DFT results

At the DFT-r2SCAN level, ScFe<sub>4</sub>P<sub>2</sub> (space group P4<sub>2</sub>/mnm, No. 136) shows a width of hyperbolic range of 0.00 eV and a mean interband ε2 from 800 to 2500 nm of 39.
According to r²SCAN+rVV10 shifted to the HSE06 gap, Cs2CeHo2Se6 (space group C2/m) has a refractive index at 589 nm (perpendicular to the ab plane) of 2.28, a refractive index at 589 nm (along a) of 2.70 and a refractive index at 589 nm (along b) of 2.71.
According to DFT-r2SCAN, CrZnAl<sub>2</sub> (space group I-4m2, No. 119) has a permittivity at 633 nm (ε1) of 6.3 and a permittivity at 633 nm (ε2) of 21.
At the r²SCAN+rVV10 level, Fr4HfTe4 (space group I-42m) shows an electron density of states mass of 0.97 m_e, an effective density of conduction states at 300 K of 2.4e+19 per cm³, a distance to the next conduction band of 0.19 eV, a hole mass of 2.5 m_e, a hole density of states mass of 3.9 m_e and an effective density of valence states at 300 K of 1.9e+20 per cm³.
At the DFT-r2SCAN level, Cu<sub>2</sub>MnGeTe<sub>2</sub>S<sub>2</sub> (space group Fmm2, No. 42) shows a calculated band gap of 0.47 eV.
At the r²SCAN+rVV10 level, RbKPaBr<sub>6</sub> (space group P-31c, No. 163) shows a calculated band gap of 1.29 eV.
According to DFT-r2SCAN, ScNiRu<sub>2</sub>Ga<sub>4</sub> (space group R-3m, No. 166) has a shear modulus of 44.5 GPa, a Young's modulus of 118 GPa, a Poisson ratio of 0.33, a density of 8.32 g/cm³, a hydrostatic bulk modulus of 87.7 GPa and a universal anisotropy index of 5.4.
At the r²SCAN+U level, MnNbO4 (space group C2/m) shows a shear modulus of 50.4 GPa, a Young's modulus of 135 GPa, a Poisson ratio of 0.35, a density of 4.56 g/cm³, a hydrostatic bulk modulus of 142 GPa and a universal anisotropy index of 0.68. Experimentally, MnNbO4 (rutile, P42/mnm) has a density of 5.02 g/cm³ (293 K, pycnometry).
At the r²SCAN+rVV10 shifted to the HSE06 gap level, RbGdSeS (space group R3m) shows an onset of direct absorption at 1 per μm of 3.27 eV, a calculated onset above band gap of 0.39 eV, an onset of direct absorption at 10 per μm of 3.57 eV, a direct absorption at 589 nm of 0.00 per μm and an efficiency of an ideal solar cell 0.5 μm thick by direct absorption of 2.7 %.
At the DFT-HSE06 level, Pd<sub>8</sub>Sb<sub>2</sub>Te (space group C2/m, No. 12) shows a calculated band gap with spin-orbit coupling of 0.00 eV.
At the DFT-r2SCAN level, Hg3PF6 (space group P-31m) shows a mean Bader charge (Hg) of 0.31 e, a mean Bader charge (P) of 3.99 e and a mean Bader charge (F) of -0.82 e.
At the DFT-r2SCAN level, Ni5Rh2Zn (space group Fmmm) shows a unscreened plasma energy of free electrons of 5.26 eV, a least unscreened plasma energy over polarisations of 5.04 eV, a plasmonic quality −ε1/ε2 at 633 nm of 0.66, a sunlight absorbed by an opaque piece of 28 %, a daylight through a 10 nm film of 19 % and a width of hyperbolic range of 0.00 eV.
At the DFT-r2SCAN level, Gd2Co7-type Y<sub>2</sub>Ni<sub>7</sub> shows an electrons per atom (filled shells, Y 4d) of 2.3, a band centre from the Fermi level (filled shells, Y 4d) of -2.71 eV, an electrons per atom (filled shells, Ni 3d) of 8.8 and a band centre from the Fermi level (filled shells, Ni 3d) of -1.97 eV.
According to DFT-r2SCAN, SmFe4Al8 (space group I4/mmm) has an elastic constant (C11) of 269 GPa, an elastic constant (C12) of 28.2 GPa, an elastic constant (C13) of 42.8 GPa, an elastic constant (C33) of 259 GPa, an elastic constant (C44) of 69.7 GPa and an elastic constant (C66) of 76.4 GPa.
At the DFT-r2SCAN level, Ruddlesden-Popper Sr2ZrO4 (space group I4/mmm) shows a shear modulus of 72.7 GPa, a Young's modulus of 184 GPa, a Poisson ratio of 0.26, a density of 5.07 g/cm³, a hydrostatic bulk modulus of 129 GPa and a universal anisotropy index of 0.26.
According to r²SCAN+rVV10, C<sub>9</sub>H<sub>19</sub>AlN<sub>2</sub> (space group Pmmn, No. 59) has an electrons per atom (filled shells, C 2p) of 3.1 and a band centre from the valence band top (filled shells, C 2p) of -5.20 eV.